Computed values

We ran r2SCAN+rVV10 on antifluorite Rb2S in Fm-3m and found that its shear modulus of elasticity is 8 GPa and its modulus of elasticity in tension is 20 GPa.
When KNaTiO$_3$ in C2/c is calculated with r2SCAN+rVV10, the net magnetization is 0.00 μ_B/atom.
We ran r²SCAN on the FePt$_2$Cu(213) surface in I4/mmm and found that its work function φ is 4.76 eV.
We ran HSE on TbSnO$_3$Cl in C2/m (remark: 4f levels left out) and found that its calculated direct band gap is 4.97 eV.
When Na$_2$AuSb$_2$ in C2/m is calculated with r2SCAN+rVV10, the ΔE$_f$ is -0.40 eV/atom.
We ran r²SCAN on NdMnIrSi$_2$ in I$\bar{4}$m2 and found that its atomic volume is 17.1 Å³/atom.
We ran r2SCAN+rVV10 on AgTeO$_3$ in P2$_1$/m and found that its bulk modulus B$_0$ is 90 GPa.
We ran HSE on Li8Nb2O9 in P-1 and found that its atomic volume is 9.4 Å³/atom.